Computed values

With r2SCAN meta-GGA, we obtain for CdCs2O4Sn [I-4] a magnetic moment per atom of 0.00 μB per atom.
With r2SCAN meta-GGA, we obtain for Be15GeS16 [I-43m] a magnetic moment per atom of 0.00 μB per atom.
Calculations on CCaN2 [Pnma] with r2SCAN meta-GGA yield a magnetic moment per atom of 0.00 μB per atom.
With r2SCAN meta-GGA, we obtain for LaMgNi4 [F-43m] a magnetic moment per atom of 0.12 μB per atom.
Calculations on N2ThY [I4_1/amd] with r2SCAN meta-GGA yield a magnetic moment per atom of 0.00 μB per atom.
With r2SCAN+D4, we obtain for AuSe [C2/m] a magnetic moment per atom of 0.00 μB per atom.
Calculations on Cl2Mo2O5 [C2/m] with r2SCAN+D4 yield a magnetic moment per atom of 0.00 μB per atom.
With r2SCAN+rVV10, we obtain for orthorhombic OsB2 [Pmmn] a magnetic moment per atom of 0.00 μB per atom.